Within HSE, the S_O–Ti_Hf center in m-hafnia (charge -1, spin 1/2, on the O site with 3 Hf at a mean 2.08 Å, about C1 symmetry, nucleus: O with 1 Ti at 2.02 Å and 3 Hf at 2.10 to 2.20 Å, 2.02 Å from the atom with the most spin) is found to have a ¹⁷O A-tensor eigenvalue of smallest magnitude of -3.07 MHz, an intermediate-magnitude principal value of the ¹⁷O hyperfine tensor of 4.20 MHz, a ¹⁷O A-tensor eigenvalue of largest magnitude of 5.65 MHz and a core correction A1c to the ¹⁷O Fermi-contact hyperfine coupling of 1.13 MHz.
Within HSE, Ta on Hf's site next to interstitial H in HfZrO4 (Pc) (polar orthorhombic phase, Hf and Zr in alternate (001) planes, charge +1, spin 1/2, about C1 symmetry, nucleus: O with 1 Ta at 2.13 Å, 2 Zr at 2.16 to 2.26 Å, 1 Hf at 2.26 Å and 1 H at 2.43 Å, 2.13 Å from the atom with the most spin) (remark: this charge is never the stable one) is found to have a ¹⁷O A-tensor eigenvalue of smallest magnitude of 5.05 MHz, an intermediate-magnitude principal value of the ¹⁷O hyperfine tensor of 6.17 MHz, a ¹⁷O A-tensor eigenvalue of largest magnitude of -6.52 MHz and a core correction A1c to the ¹⁷O Fermi-contact hyperfine coupling of 1.65 MHz.
The Ge_Al–Mg_Al center in alpha-aluminum oxide (#167) (charge -1, spin 1/2, about C3 symmetry, nucleus: O with 2 Al at 1.83 to 1.84 Å, 1 Ge at 2.02 Å and 1 Mg at 2.11 Å, 2.02 Å from the atom with the most spin, mean of 3 alike) was studied in HSE (remark: this charge is never the stable one), where its ¹⁷O A-tensor eigenvalue of smallest magnitude equals -45.5 MHz, its intermediate-magnitude principal value of the ¹⁷O hyperfine tensor equals -45.6 MHz, its ¹⁷O A-tensor eigenvalue of largest magnitude equals -75.0 MHz and its core correction A1c to the ¹⁷O Fermi-contact hyperfine coupling equals 7.05 MHz.
Within HSE, the C_O–Hf_Zr center in monoclinic zirconium dioxide (charge -1, spin 1/2, on the O site with 4 Zr at a mean 2.21 Å, about C1 symmetry, nucleus: O with 2 Zr at 2.05 to 2.06 Å and 1 Hf at 2.16 Å, 2.95 Å from the atom with the most spin) (remark: this charge is never the stable one) is found to have a ¹⁷O A-tensor eigenvalue of smallest magnitude of -3.39 MHz, an intermediate-magnitude principal value of the ¹⁷O hyperfine tensor of -3.48 MHz, a ¹⁷O A-tensor eigenvalue of largest magnitude of -13.6 MHz and a core correction A1c to the ¹⁷O Fermi-contact hyperfine coupling of 2.61 MHz.